{"formula": "Eu2BeSi3", "sg": "Imm2", "xc": "r²SCAN", "largest atom-resolved magnetic moment [μ_B]": 6.74, "μ0M [T]": 0.00, "absolute spin polarisation at the Fermi level [%]": 0.0, "energy advantage of parallel spin alignment over the best alternative arrangement [meV per magnetic atom]": -14}
{"formula": "Cu2NaF6", "sg": "P41", "xc": "r²SCAN", "magnetic moment [μ_B/atom]": 0.00}
{"formula": "SnPbSe2", "sg": "Pmn21", "xc": "r²SCAN+rVV10", "ρ_calc [g/cm^3]": 7.18, "energy above the convex hull of competing phases [meV per atom]": 20, "cohesive energy of the solid [eV per atom]": 3.55}
{"formula": "MoNb2Ge2", "sg": "P4/mbm", "case": "without spin polarization", "xc": "r²SCAN", "formation energy per atom [eV per atom]": -0.33}
{"formula": "BaAsCl", "sg": "Pnma", "xc": "GGA-PBE", "ρ_calc [g/cm^3]": 4.70, "energy above the convex hull of competing phases [meV per atom]": 28, "cohesive energy of the solid [eV per atom]": 3.79, "DOS at EF [per eV per atom]": 0.04}
{"formula": "RhPdTe2Br2", "sg": "C2/m", "xc": "r²SCAN+rVV10", "formation energy per atom [eV per atom]": -0.47}
{"formula": "MnCrAs", "sg": "F-43m", "xc": "r²SCAN", "average volume per atom [A^3/atom]": 17.7}
{"formula": "SnCsBr2Cl", "sg": "Pnma", "xc": "r²SCAN+rVV10", "formation energy per atom [eV per atom]": -1.47}
{"formula": "Tl2NiPdF6", "sg": "Fm-3m", "xc": "r²SCAN+U", "formation energy per atom [eV per atom]": -1.93}
{"formula": "Cu2SrGeSe4", "sg": "Ama2", "xc": "r²SCAN", "first-step O2 uptake by mass [%]": 1.1}
{"formula": "Ni2Te", "sg": "P-3m1", "case": "compare: mixture", "xc": "BEEF-vdW", "formation energy calculated with the BEEF-vdW functional [eV per atom]": -0.128, "standard deviation σ_BEEF of the formation energy E_f [eV per atom]": 0.073, "uncertainty in the energy above the competing-phase mixture [meV per atom]": 33, "fraction of ensemble samples in which its formation from the competing phases is energetically favourable [%]": 59}
{"formula": "VNiCl6", "sg": "R3", "xc": "r²SCAN+U", "formation energy per atom [eV per atom]": -1.14}